Mg2In3GaO8 in R-3m | DFT (PBEsol) | electron effective mass: 0.25 m_e
Mg6GeO8 in Fm-3m, cubic, +1.6% biaxial strain in the (001) plane | r2SCAN meta-GGA | electron effective mass: 0.37 m_e
Mg3CrO6 in R3 | TASK (remark: doubtful) | electron effective mass: 3.55 m_e
BaFBr in P4/nmm, tetragonal, on the lattice of BaFCl | TPSS | electron effective mass: 0.47 m_e
C7H6P2 in P21, monoclinic | r2SCAN+rVV10 | electron effective mass: 2.59 m_e
AgHF2 in P63/mmc, hexagonal | HSE06 hybrid DFT | electron effective mass: 0.59 m_e
In2B3N5 in I-4m2, tetragonal, at 8 GPa | r2SCAN meta-GGA | electron effective mass: 0.25 m_e
NiTiO3 in R32, rhombohedral, R32 order with 88% unlike pairs | DFT (PBEsol) (remark: not the ground state) | electron effective mass: 2.04 m_e
AsAt3 in R-3, rhombohedral | HSE06+D3(BJ) | electron effective mass: 0.23 m_e
AgGaSe2O8 in C2/m, +1.2% uniaxial strain along [001] | r2SCAN meta-GGA | electron effective mass: 0.42 m_e
ScLaAl2O6 in P-3m1 | r2SCAN meta-GGA | electron effective mass: 2.24 m_e
hexagonal delafossite YCuO2, -1.5% biaxial strain in the (0001) plane | DFT (PBEsol) (remark: doubtful) | electron effective mass: 0.71 m_e
C3H6N8 in P-1, triclinic, at 1.5 GPa | rVV10 | electron effective mass: 4.21 m_e
SnGe2Si3N8 in Cc, monoclinic | r2SCAN meta-GGA | electron effective mass: 0.36 m_e
Ba2CN2H2 in P-3m1, trigonal | DFT (PBEsol) | electron effective mass: 0.91 m_e
C6H4N2Se in P21/c, monoclinic, at 3 GPa | rev-vdW-DF2 (remark: doubtful) | electron effective mass: 2.51 m_e